Calculated properties

DFT-PBEsol gives the SnSiO4 (010) surface (space group Pc) (5.3 Å film) a surface energy per unit area of 0.62 J/m2.

PET-OMAD-S (machine-learned potential) gives the (11-20) surface of wurtzite InN (space group P63mc) (7.0 Å film) a surface energy per unit area of 1.41 J/m2.

DFT-r2SCAN predicts that the (10-10) surface of Au2CuSn3 (space group P-3m1) (7.4 Å film) (remark: doubtful: it includes the strain energy of another functional's geometry) has a surface energy per unit area of 0.74 J/m2.

DFT-PBEsol predicts that the HfZr (11-20) surface (space group P-6m2) (6.3 Å film) has a surface energy per unit area of 1.94 J/m2.

DFT-PBEsol gives the BaAg2As2 (100) surface (space group I4/mmm) (6.7 Å film) a surface energy per unit area of 0.81 J/m2.

MEAM (force field) predicts that the PtCu2 (110) surface (space group Immm) (10.9 Å film) has a surface energy per unit area of 1.49 J/m2.

DFT-PBE gives the MnCoNi2 (110) surface (space group Pmmm) (4.1 Å film) (remark: doubtful) a surface energy per unit area of 1.92 J/m2.

vdW-DF-cx gives the ZrTa2C3 (001) surface (space group Immm) (19.3 Å film) (remark: doubtful: it includes the strain energy of another functional's geometry) a surface energy per unit area of 4.21 J/m2.